formula  system  functional  remark  result
polar orthorhombic (Pca21) Hf0.5Zr0.5O2 with Mg on 3.12% of the cation sites and compensating vacancies on 1.56% of the O sites  (001) film at -1% biaxial strain, one quasi-random Zr16Hf15MgO63 cell, uniform polarization reversal with oxygen crossing the cation planes, through Pbcm  HSE06 on r²SCAN+rVV10 geometries  -  computed band gap (at the transition state) 5.05 eV
Hf0.5Zr0.5O2 in the polar orthorhombic (Pca2₁) phase with anion-site N (3.12%) and compensating vacancies on 1.56% of the O sites  zero stress, one Hf16Zr16O61N2 SQS supercell, best unconstrained minimum-energy path found for switching 32 f.u.  HSE06 on r²SCAN+rVV10 geometries  -  computed band gap (at the transition state) 4.91 eV
perovskite SrTiO3 with 2 substitutional Gd_Sr and 1 V_Sr in 4 formula units  configuration: lowest-energy found, stress: none, space group: Pm  DD-PBE0 on r²SCAN+rVV10 geometries  not checked against measurements; 4f levels left out  computed band gap 4.11 eV
wurtzite-type Al0.75Sc0.25N with gadolinium substituted on 2.08% of the cation sites  fully relaxed, one Al35Sc12GdN48 SQS, uniform switching through the layered hexagonal (P6_3/mmc) structure  HSE06 on r²SCAN+rVV10 geometries  4f levels left out  computed band gap (at the transition state) 3.07 eV